With PBEsol, we obtain for monoclinic In4Tl3RbSe4 in Cm a mean distance from Rb to its 14 nearest neighbours of 3.780 Å and a mean distance from Tl to its 14 nearest neighbours of 3.752 Å. Calculations on monoclinic Cd2SrRb2S4 in C2/m with r2SCAN yield a mean distance from Rb to its 14 nearest neighbours of 3.804 Å.